We ran r2SCAN on an In atom (bonded to 5 O; 3.77 Å from the defect) at an O vacancy (charge +2; the missing O was bonded to 1 In, 1 Ga and 2 Zn; nearest metals Ga at 2.3 Å, Zn at 2.3 Å, Zn at 2.5 Å, In at 2.6 Å and Zn at 3.1 Å) in amorphous multicomponent oxide with In, Ga and Zn cations in a mole ratio of 3:2:1 (remark: not checked against measurements; a learned potential made the glass; without the cell's charged background, about 0.2 eV higher per unit of positive charge; with the core hole its sign may differ) and found that its In 1s binding energy shift in the initial-state approximation, relative to the In mean in the pristine film is 0.46 eV and its In 1s binding energy shift without final-state effects, relative to the same atom in the absence of the defect is 0.40 eV.